MS2 run on rhombohedral Cl1 Ni3 Sb1 Y2 [No. 160] (remark: doubtful: it includes the strain energy of another functional's geometry) finished: formation energy = -0.48 eV/atom
WC run on tetragonal Al2 Mo1 [No. 141], at 4 gigapascals finished: density of states within about 0.4 eV of the Fermi level = 0.769 states/eV per atom
PET-OMat-S (machine-learned potential) run on orthorhombic MgGeN2, uniaxial strain ε = +3% along [010] finished: volume = 12.2 Å³/atom
PBEsol run on B2Te5 [I4/m] (remark: without LO-TO splitting) finished: highest zone-center phonon = 633 cm-1
SevenNet-l3i5+D3(BJ) (machine-learned potential) run on HSe [P41212] finished: bulk modulus = 23 GPa
LDA run on tetragonal Ce1 La1 Se2 Ta2 [No. 99], in the CeLaTa2Te2 lattice finished: largest spin moment on one atom = 0.000 μB
revTPSS run on trigonal Co1 Ni1 Pt1 Si6 [No. 156] finished: density of states within about 0.2 eV of the Fermi level = 0.183 states/eV per atom
PBEsol run on HfZrGe2O8 [I-4] finished: electron effective mass = 0.86 m_e
PBEsol run on rhombohedral Fe1 Ir1 [No. 166], (0001) plane strained biaxially by -1.5% finished: volume = 12.5 Å³/atom
LDA run on orthorhombic Co1 Cs2 S2 [No. 72] finished: density of states within about 0.2 eV of the Fermi level = 0.696 states/eV per atom, spin polarisation near the Fermi level = -90.83 %, largest spin moment on one atom = 2.117 μB
PBE run on SnMoSe2Te2, sheet finished: mean distance to the nearest neighbour = 2.653 Å, height between the outermost atoms = 3.829 Å, lattice constant a = 3.517 Å, lattice constant b = 6.971 Å, mean distance from the Sn site to its 6 nearest neighbours = 2.965 Å
PET-OMAD-S (machine-learned potential) run on W2Ag [Fmmm] finished: volume = 16.0 Å³/atom
RPBE run on orthorhombic Al1 Cu1 Mn2 [No. 47] (remark: doubtful: it includes the strain energy of another functional's geometry) finished: formation energy = -0.03 eV/atom
PET-MAD-S 1.6 (machine-learned potential) run on trigonal Hf1 Mo1 N4 W2 [No. 164], (11-20) plane strained biaxially by +2.4% finished: energy relative to the unstrained cell = 21.74 meV/atom, mean in-plane stress, positive in tension = 14.08 GPa
PBE+D3(BJ) run on WReSnSe6 [Cm], +1% biaxial strain in the (001) plane finished: longest distance from W to its first shell of neighbours = 2.631 Å, strain normal to the (001) plane = -0.501 %
PET-OMat-S (machine-learned potential) run on orthorhombic Al1 Ga1 In1 Sb3 [No. 44] finished: elastic Debye temperature = 224.5 K